Calculated properties

Within MACE-MPA-0 (machine-learned potential), tetragonal TaRu5Si4 (tantalum ruthenium silicide) (space group P4/mmm, no. 123) is found to have a V/N of 13.3 Å³/atom.
Ni incorporated on the Fe sublattice (8-fold site) in monoclinic intermetallic Fe5Al6 (space group C2/m, no. 12) (sublattice concentration 1/15) was studied in vdW-DF2, where its energy of substitution equals -0.78 eV.
The (110) surface of triclinic In6HgTe4 (indium mercury telluride) (space group P-1, no. 2) (thickness t = 8.1 Å) was studied in MACE-MPA-0 (machine-learned potential), where its surface energy γ equals 0.12 J/m2.
Within DFT (r2SCAN), orthorhombic InZnNO (space group Pca21, no. 29) is found to have a lattice parameter along the a axis of 5.874 Å, a lattice parameter b of 6.818 Å and a unit-cell edge length c of 5.463 Å.
The (11-20) surface of HNiOCl (space group P63mc) (6.6 Å film) was studied in HISS, where its computed energy gap equals 5.28 eV.
Within r²SCAN+SOC, Cd incorporated on the Mg sublattice (14-fold site) in tetragonal intermetallic Ca2Mg3Y (space group P4/mmm, no. 123) (sublattice concentration 1/12) is found to have a DOS within ~0.4 eV of E_F of 0.837 states/eV per atom.
Within SCAN+rVV10, the (001) surface of RbBeF3 (space group P212121) (6.3 Å film) is found to have an ionization potential (IP) of 7.67 eV.
Within HISS+SOC, hexagonal intermetallic ScPtNiGa (space group P63mc, no. 186) is found to have a computed energy gap of 0.00 eV.
monoclinic CsCrTe2 (cesium chromium telluride) (space group C2/m, no. 12) was studied in DFT-PBEsol, where its bulk modulus B_0 equals 36 GPa.
The (11-20) surface of hexagonal Sr3NBi (space group P63/mmc, no. 194) (thickness t = 7.2 Å) was studied in hybrid DFT (HSE06) (remark: doubtful: it includes the strain energy of another functional's geometry), where its surface energy γ equals 0.65 J/m2.
The (010) surface of orthorhombic La2AlSi (lanthanum aluminum silicide) (space group Amm2, no. 38) (thickness t = 9.0 Å) was studied in PET-OMAD-S (machine-learned potential), where its surface energy γ equals 0.88 J/m2.
tetragonal intermetallic Pd3Sn (space group I4/mmm, no. 139) was studied in rev-vdW-DF2, where its computed energy gap equals 0.00 eV.